In12C2P3N (#1) was studied in HSE06 hybrid DFT (remark: doubtful: it includes the strain energy of another functional's geometry), where its energy of mixing from In6CN2 and In6CP2 in the C2/m structure equals 16.41 meV/atom.